Calculated properties

## tetragonal BaCuN (space group P42/mmc)
r2SCAN results
Re εr at 633 nm wavelength: 8.1
imaginary dielectric function ε2(633 nm): 6.2

## rhombohedral BaIrCu2 (space group R-3m)
r2SCAN results
Re εr at 633 nm wavelength: 1.4
imaginary dielectric function ε2(633 nm): 17

## tetragonal ScCu2Al2 (space group I4/mmm)
r2SCAN results
Re εr at 633 nm wavelength: -4.0
imaginary dielectric function ε2(633 nm): 18

## orthorhombic ScGaAl (space group Immm)
r2SCAN results
Re εr at 633 nm wavelength: 0.83
imaginary dielectric function ε2(633 nm): 21

## tetragonal CaTaRu2 (space group P4/mmm)
r2SCAN results
Re εr at 633 nm wavelength: 2.7
imaginary dielectric function ε2(633 nm): 14

## monoclinic Zr2RhAs (space group P21/m)
r2SCAN results
Re εr at 633 nm wavelength: 5.0
imaginary dielectric function ε2(633 nm): 18

## rhombohedral Th2IrBr2 (space group R-3m)
r²SCAN+rVV10 results
Re εr at 633 nm wavelength: 5.9
imaginary dielectric function ε2(633 nm): 3.3

## Pd3Ga2S2 (space group R-3m)
r2SCAN results
Re εr at 633 nm wavelength: -0.60
imaginary dielectric function ε2(633 nm): 9.8

## rhombohedral Co3InSnS2 (space group R-3m)
r2SCAN results
Re εr at 633 nm wavelength: 5.8
imaginary dielectric function ε2(633 nm): 14

## tetragonal BaIr2Ge2 (space group I4/mmm)
r2SCAN results
Re εr at 633 nm wavelength: 1.5
imaginary dielectric function ε2(633 nm): 15

## cubic RuRhAl2 (space group Fm-3m)
r2SCAN results
Re εr at 633 nm wavelength: 3.2
imaginary dielectric function ε2(633 nm): 9.1

## tetragonal Sc6ZnIn (space group P4/mmm)
r2SCAN results
Re εr at 633 nm wavelength: -6.6
imaginary dielectric function ε2(633 nm): 14

## orthorhombic La2Rh2Sb (space group Immm)
r2SCAN results
Re εr at 633 nm wavelength: 9.9
imaginary dielectric function ε2(633 nm): 18

## trigonal TiV8W3 (space group P3m1)
r2SCAN results
Re εr at 633 nm wavelength: 4.4
imaginary dielectric function ε2(633 nm): 36

## tetragonal CaTlH (space group P4/nmm)
r2SCAN results
Re εr at 633 nm wavelength: 5.4
imaginary dielectric function ε2(633 nm): 27

## tetragonal YFeCoB2 (space group I-4m2)
r2SCAN results
Re εr at 633 nm wavelength: 1.7
imaginary dielectric function ε2(633 nm): 14

## hexagonal Mg3Ag (space group P63/mmc)
r2SCAN results
Re εr at 633 nm wavelength: -21
imaginary dielectric function ε2(633 nm): 15

## Ca3Ag8Zn3 (space group Immm)
r2SCAN results
Re εr at 633 nm wavelength: -17
imaginary dielectric function ε2(633 nm): 9.1

## Au2GeBi (space group R-3m)
r2SCAN results
Re εr at 633 nm wavelength: -23
imaginary dielectric function ε2(633 nm): 23

## Ni5PdAl6 (space group Cmmm)
r2SCAN results
Re εr at 633 nm wavelength: 0.48
imaginary dielectric function ε2(633 nm): 5.8

## cubic LaPdAu4 (space group F-43m)
r2SCAN results
Re εr at 633 nm wavelength: -4.6
imaginary dielectric function ε2(633 nm): 16

## orthorhombic LaZn2AsN (space group Cmcm)
r2SCAN results
Re εr at 633 nm wavelength: 3.8
imaginary dielectric function ε2(633 nm): 6.0

## Li2Pd3B (space group P4332)
r2SCAN results
Re εr at 633 nm wavelength: -2.0
imaginary dielectric function ε2(633 nm): 16

## orthorhombic thorium monosilicide (space group Pnma)
r2SCAN results
Re εr at 633 nm wavelength: -2.4
imaginary dielectric function ε2(633 nm): 21

## orthorhombic TmPdGa2 (space group Cmcm)
r2SCAN results
Re εr at 633 nm wavelength: -2.4
imaginary dielectric function ε2(633 nm): 18

## Ba2AgS2I2 (space group I4/mmm)
r²SCAN+rVV10 results
Re εr at 633 nm wavelength: 2.0
imaginary dielectric function ε2(633 nm): 2.4

## Mg2ZnGa3 (space group Fmmm)
r2SCAN results
Re εr at 633 nm wavelength: -15
imaginary dielectric function ε2(633 nm): 46

## tetragonal Pd6InBi (space group P4/mmm)
r2SCAN results
Re εr at 633 nm wavelength: -6.5
imaginary dielectric function ε2(633 nm): 37

## tetragonal Rh3PdZn4 (space group P4/mmm)
r2SCAN results
Re εr at 633 nm wavelength: -2.4
imaginary dielectric function ε2(633 nm): 16

## tetragonal Sr4Pd4Al (space group P42/n)
r2SCAN results
Re εr at 633 nm wavelength: -5.3
imaginary dielectric function ε2(633 nm): 11

## tetragonal Zr6PdPt (space group I4/mmm)
r2SCAN results
Re εr at 633 nm wavelength: -12
imaginary dielectric function ε2(633 nm): 24

## tetragonal Li2NiAl8 (space group P4/mmm)
r2SCAN results
Re εr at 633 nm wavelength: -21
imaginary dielectric function ε2(633 nm): 32